Calculated properties

Crystal; Method; Remark; Thermodynamic energy threshold E_thr at 0 K [eV]
HfBr⁻ + Br dissociation channel of electron attachment to an isolated HfBr2 molecule; CCSD(T)//ωB97X-D3(BJ); not checked against measurements; 3.91
gas-phase dissociative electron attachment e⁻ + Rh(EtCp)(CO) → Rh(CO) + EtCp⁻; ωB97M-V//ωB97X-D3(BJ); "not checked against measurements; a ground state's spin is unsure"; 1.20
dissociative ionization of gaseous SnClI2 by electron impact to give rearranged SnI2⁺, neutral Cl and 2 outgoing electrons; ωB97M-V//ωB97X-D3(BJ); not checked against measurements; 10.88
the gas-phase ion-pair formation e⁻ + SiCl3(NCO) → SiCl2(NCO)⁺ + Cl⁻ + e⁻; PBE0-D3(BJ)//ωB97X-D3(BJ); not checked against measurements; 8.84